Calculations on the hexagonal MoP (11-22) surface with r²SCAN yield an electron work function of 4.54 eV. Calculations on the (150) surface of AcPb3 [Cmcm] with r²SCAN yield an electron work function of 3.38 eV. Calculations on the ScAs (10-10) surface [P6_3/mmc] with r²SCAN yield an electron work function of 4.94 eV. Calculations on the ScMnCo4Al2 (11-20) surface [R-3m] with r²SCAN yield an electron work function of 4.52 eV. With r²SCAN, we obtain for the (111) surface of PdAgAu [Cmmm] an electron work function of 4.78 eV. With r²SCAN, we obtain for the ScAsS (001) surface [Pnma] an electron work function of 4.91 eV. With r²SCAN, we obtain for the MnAg3 (112) surface [I4/mmm] an electron work function of 4.20 eV. Calculations on the Nb3GaC (011) surface [Cmcm] with r²SCAN yield an electron work function of 3.95 eV.